a-Zr₀.₈Hf₀.₂O₂ by r²SCAN+rVV10 (remark: a learned potential made the glass) -> density 6.24 g/cm³
amorphous Ge43Se40Te17 by r²SCAN+rVV10 (remark: a learned potential made the glass) -> density 4.82 g/cm³
a-Ge₃₄Se₆₆ by a learned potential -> density 3.974 g/cm³, number density 31.156 atoms/nm³, mean coordination 2.688
a-Al₂O₃-SiO₂-BaO-SrO (24.8 mol% SiO₂, 12.4 mol% BaO and 7.8 mol% SrO, balance Al₂O₃) by r²SCAN+rVV10 (remark: a learned potential made the glass) -> density 3.28 g/cm³
a-As₃₈Ge₁₃Se₄₉ by r²SCAN+rVV10 (remark: a learned potential made the glass) -> density 4.42 g/cm³
a-Si₀.₇₇La₀.₂₃O₁.₈₈₅ by r²SCAN+rVV10 (remark: a learned potential made the glass) -> density 3.33 g/cm³
a-As₁₅S₈₅ by r²SCAN+rVV10 (remark: a learned potential made the glass) -> density 2.35 g/cm³
a-Ge₂₆Se₅₆Te₁₈ by r²SCAN+rVV10 (remark: a learned potential made the glass) -> density 4.45 g/cm³
amorphous Ti60Ta35Al5 oxide by r²SCAN+rVV10 (remark: a learned potential made the glass) -> density 5.550 g/cm³, Young's modulus 105.455 GPa, mean coordination of the cations 5.616, mean bond length 1.945 Å, formation energy -3.178 eV/atom
a-In₀.₇₉Sn₀.₂₁O₁.₆₀₅ by r²SCAN+rVV10 (remark: a learned potential made the glass) -> density 6.768 g/cm³, Young's modulus 104.052 GPa, mean coordination of the cations 5.667, mean bond length 2.137 Å, formation energy -1.766 eV/atom
amorphous Ta44Al36Hf20 oxide by r²SCAN+rVV10 (remark: a learned potential made the glass) -> density 6.707 g/cm³, Young's modulus 102.917 GPa, mean coordination of the cations 5.359, mean bond length 1.944 Å, formation energy -3.198 eV/atom
a-Si₀.₇₁Mg₀.₂₉OxNy (N/(N+O) = 0.66) by r²SCAN+rVV10 (remark: a learned potential made the glass) -> density 2.95 g/cm³
amorphous Fe87B13 by r²SCAN (remark: a learned potential made the glass) -> density 7.465 g/cm³, mean coordination 12.358, mean bond length 2.515 Å, formation energy 0.067 eV/atom
a-Ta₂O₅-Sc₂O₃ (44 mol% Sc₂O₃, balance Ta₂O₅) by r²SCAN+rVV10 (remark: a learned potential made the glass) -> density 6.56 g/cm³
a-As₇Se₆₅Te₂₈ by r²SCAN+rVV10 (remark: a learned potential made the glass) -> density 4.83 g/cm³
a-Sn₀.₅₇Zn₀.₄₃O₁.₅₇ by r²SCAN+rVV10 (remark: a learned potential made the glass) -> density 6.36 g/cm³
a-As₉Ge₁₅S₇Se₆₉ by r²SCAN+rVV10 (remark: a learned potential made the glass) -> density 4.118 g/cm³, Young's modulus 13.646 GPa, mean coordination 2.387, mean bond length 2.369 Å, formation energy -0.082 eV/atom
a-In₂O₃-WO₃-Al₂O₃-SiO₂ (26.4 mol% WO₃, 18.6 mol% SiO₂ and 11.6 mol% Al₂O₃, balance In₂O₃) by r²SCAN+rVV10 (remark: a learned potential made the glass) -> density 5.86 g/cm³
a-Al₂O₃-MgO-HfO₂ (36.9 mol% MgO and 9.2 mol% HfO₂, balance Al₂O₃) by r²SCAN+rVV10 (remark: a learned potential made the glass) -> density 3.63 g/cm³
amorphous Zr59Nb11Te30 oxide by r²SCAN+rVV10 (remark: a learned potential made the glass) -> density 5.220 g/cm³, Young's modulus 90.485 GPa, mean coordination of the cations 5.608, mean bond length 2.073 Å, formation energy -2.799 eV/atom
a-Ge₁₀Sb₂₁Se₁₀Te₅₉ by r²SCAN+rVV10 (remark: a learned potential made the glass) -> density 5.62 g/cm³
amorphous Hf85Al15 oxynitride with 13% N by r²SCAN+rVV10 (remark: a learned potential made the glass) -> density 8.80 g/cm³
a-Zr₀.₃₉Ti₀.₃₅Si₀.₂₆O₂ by r²SCAN+rVV10 (remark: a learned potential made the glass) -> density 4.06 g/cm³
amorphous Ta79La21 oxide by r²SCAN+rVV10 (remark: a learned potential made the glass) -> density 7.441 g/cm³, Young's modulus 86.737 GPa, mean coordination of the cations 6.072, mean bond length 2.108 Å, formation energy -3.195 eV/atom
a-Ti₀.₇₆La₀.₂₄O₁.₈₈ by r²SCAN+rVV10 (remark: a learned potential made the glass) -> density 4.59 g/cm³
a-Si₀.₇₂Y₀.₂₈OxNy (N/(N+O) = 0.42) by r²SCAN+rVV10 (remark: a learned potential made the glass) -> density 3.522 g/cm³, Young's modulus 132.677 GPa, mean coordination of the cations 4.703, mean bond length 1.957 Å, formation energy -2.368 eV/atom
a-ZrO₂-Y₂O₃ (29 mol% Y₂O₃, balance ZrO₂) by r²SCAN+rVV10 (remark: a learned potential made the glass) -> density 5.346 g/cm³, Young's modulus 133.970 GPa, mean coordination of the cations 6.514, mean bond length 2.212 Å, formation energy -3.751 eV/atom
amorphous ZrO₂/B₂O₃-doped SiO₂ (18.8 mol% ZrO₂ and 4.2 mol% B₂O₃) by r²SCAN+rVV10 (remark: a learned potential made the glass) -> density 2.637 g/cm³, Young's modulus 61.857 GPa, mean coordination of the cations 4.134, mean bond length 1.696 Å, formation energy -3.020 eV/atom
a-Al₀.₈₂Y₀.₁₈O₁.₅ by r²SCAN+rVV10 (remark: a learned potential made the glass) -> density 3.59 g/cm³
a-Hf₀.₅La₀.₂₉Zr₀.₂₁OxNy (N/(N+O) = 0.17) by r²SCAN+rVV10 (remark: a learned potential made the glass) -> density 7.777 g/cm³, Young's modulus 115.468 GPa, mean coordination of the cations 6.361, mean bond length 2.251 Å, formation energy -3.366 eV/atom
a-As₁₇Ge₅₀S₉Se₂₄ by r²SCAN+rVV10 (remark: a learned potential made the glass) -> density 4.63 g/cm³
a-SiO₂-Al₂O₃-B₂O₃ (23 mol% Al₂O₃ and 8.6 mol% B₂O₃, balance SiO₂) by r²SCAN+rVV10 (remark: a learned potential made the glass) -> density 2.36 g/cm³